Calculated properties

We ran r2SCAN-D4//ωB97X-D3(BJ) on ZrF(OH) → ZrF + OH (gas phase) (remark: not checked against measurements; a ground state's spin is unsure) and found that its bond dissociation energy at 0 K is 5.56 eV.
We ran PBE0-D3(BJ)//ωB97X-D3(BJ) on the gas-phase dissociation ZnMe(OCH2CF3) → Zn(OCH2CF3) + CH3 (remark: not checked against measurements) and found that its bond dissociation energy at 0 K is 3.13 eV.
We ran ωB97M-V//ωB97X-D3(BJ) on BH₂(NCO) → BH₂ + NCO (gas phase) (remark: not checked against measurements) and found that its bond dissociation energy at 0 K is 5.94 eV.
When the gas-phase dissociation NbFCl4 → NbFCl3 + Cl is calculated with ωB97M-V//ωB97X-D3(BJ) (remark: not checked against measurements), the bond dissociation energy at 0 K is 2.92 eV.
We ran r2SCAN-D4//ωB97X-D3(BJ) on the gas-phase dissociation CdS → Cd + S (remark: not checked against measurements) and found that its bond dissociation energy at 0 K is 1.17 eV.
We ran B2GP-PLYP-D3(BJ)//ωB97X-D3(BJ) on gas-phase GeCl₂I fragmenting into GeCl₂ and atomic iodine (remark: not checked against measurements) and found that its bond dissociation energy at 0 K is 0.83 eV.
When the gas-phase dissociation IrCp(CO)(CNMe) → Ir(CO)(CNMe) + Cp (CNMe: methyl isocyanide) is calculated with r2SCAN-D4//ωB97X-D3(BJ) (remark: not checked against measurements), the bond dissociation energy at 0 K is 3.79 eV.
We ran r2SCAN-D4//ωB97X-D3(BJ) on the gas-phase dissociation GaCl2(NMe2) → GaCl2 + NMe2 (remark: not checked against measurements) and found that its bond dissociation energy at 0 K is 2.90 eV.
When the gas-phase dissociation MeCH=NH → CH2CHNH + H (parent molecule: ethanimine) is calculated with ωB97M-V//ωB97X-D3(BJ) (remark: not checked against measurements), the bond dissociation energy at 0 K is 3.89 eV.
When gas-phase InHF fragmenting into InH and atomic fluorine is calculated with r2SCAN-D4//ωB97X-D3(BJ) (remark: not checked against measurements), the bond dissociation energy at 0 K is 3.82 eV.
We ran CCSD(T)//ωB97X-D3(BJ) on the gas-phase dissociation OsMe4 → OsMe3 + CH3 (remark: not checked against measurements) and found that its bond dissociation energy at 0 K is 2.97 eV.
When gas-phase ZrCl₃Br fragmenting into ZrCl₂Br and atomic chlorine is calculated with r2SCAN-D4//ωB97X-D3(BJ) (remark: not checked against measurements), the bond dissociation energy at 0 K is 4.94 eV.